Calculated properties

FeCo4Ni8 (100) (C2/m, no. 12), 7.8-Å-thick slab by DFT-r2SCAN -> surface energy per unit area 2.72 J/m²
ordered In0.4Ga0.6P (100) (I-4m2, no. 119), 7.9-Å-thick slab by DFT-HSE06 -> surface energy per unit area 0.74 J/m²
wolframite-type gallium tantalate (010), 16.7-Å-thick slab by DFT-PBEsol -> surface energy per unit area 1.39 J/m²
CdZn4Se3Te2 (010) (Imm2, no. 44), 6.3-Å-thick slab by DFT-PBEsol -> surface energy per unit area 0.38 J/m²
La3PdGa3Ge2 (10-10) (P-62m, no. 189), 6.3-Å-thick slab by DFT-PBEsol -> surface energy per unit area 0.99 J/m²
Ir4CoAl5 (101) (P4/mmm, no. 123), 11.6-Å-thick slab by PET-OMat-S (machine-learned potential) -> surface energy per unit area 2.61 J/m²
Zr3Rh2AuAl3 (10-10) (P-62m, no. 189), 18.8-Å-thick slab by DFT-PBEsol -> surface energy per unit area 2.19 J/m²
Ca2Ag (10-10) (P-62m, no. 189), 21.2-Å-thick slab by PET-OMat-S (machine-learned potential) -> surface energy per unit area 0.40 J/m²
Au3In3Sn (10-11) (R-3, no. 148), 13.1-Å-thick slab by r2SCAN+SOC (remark: doubtful: it includes the strain energy of another functional's geometry) -> surface energy per unit area 0.49 J/m²
Ba2HfOS3 (Immm), (010) surface, 12.4 Å film by DFT-HSE06 -> surface energy per unit area 0.65 J/m²
Ti4TaRu5 (110) (P4/mmm, no. 123), 6.5-Å-thick slab by DFT-HSE06 (remark: doubtful: it includes the strain energy of another functional's geometry) -> surface energy per unit area 2.88 J/m²
Ca3Mg4Sc (110) (P4/mmm, no. 123), 10.7-Å-thick slab by r2SCAN+D3(BJ) -> surface energy per unit area 0.84 J/m²
Ta3MoSi2 (110) (Fmm2, no. 42), 8.7-Å-thick slab by vdW-DF3-opt2 (remark: doubtful: it includes the strain energy of another functional's geometry) -> surface energy per unit area 2.67 J/m²
KLuO2 (11-20) (R-3m, no. 166), 5.0-Å-thick slab by GAM (remark: doubtful: it includes the strain energy of another functional's geometry) -> surface energy per unit area 1.25 J/m²
Sc6Sn2O (Fm-3m), (111) surface, 15.3 Å film by MACE-MPA-0 (machine-learned potential) -> surface energy per unit area 1.09 J/m²
LuAu3 (Pmmn), (100) surface, 7.4 Å film by BEEF-vdW (remark: doubtful: it includes the strain energy of another functional's geometry) -> surface energy per unit area 0.90 J/m²
RbK2NbO4 (100) (I-42m, no. 121), 14.8-Å-thick slab by DFT-HSE06 (remark: doubtful: it includes the strain energy of another functional's geometry) -> surface energy per unit area 0.41 J/m²
FeCo3Pd3 (010) (Imm2, no. 44), 3.5-Å-thick slab by DFT-HSE06 (remark: doubtful: it includes the strain energy of another functional's geometry) -> surface energy per unit area 1.75 J/m²
ZrNiGe (010) (Pnma, no. 62), 7.7-Å-thick slab by PET-OMat-S (machine-learned potential) -> surface energy per unit area 1.91 J/m²
InAlAsSb (100) (Pmmn, no. 59), 12.5-Å-thick slab by DFT-PBEsol -> surface energy per unit area 0.45 J/m²
Be3N2 (P63/mmc), (10-10) surface, 4.9 Å film by SCAN+rVV10 (remark: doubtful: it includes the strain energy of another functional's geometry) -> surface energy per unit area 1.92 J/m²
Pb2Sn2S3Se (P4mm), (110) surface, 5.9 Å film by DFT-r2SCAN -> surface energy per unit area 0.07 J/m²
Cu2HgSiS3Se (010) (Cm, no. 8), 15.5-Å-thick slab by DFT-HSE06 -> surface energy per unit area 0.39 J/m²
Ag3AsSe4 (100) (Pmn21, no. 31), 11.9-Å-thick slab by DFT (LDA) (remark: doubtful: it includes the strain energy of another functional's geometry) -> surface energy per unit area 0.35 J/m²